Computed values

When Be2CdZnSe4 (#156) is calculated with r²SCAN, the mass density is 4.988 g/cm^3, the average nearest-neighbor distance is 2.333 Å, the length of lattice vector a is 3.878 Å, the lattice parameter c is 13.08 Å and the avg. NN distance at the Se site (4 neighbors) is 2.409 Å.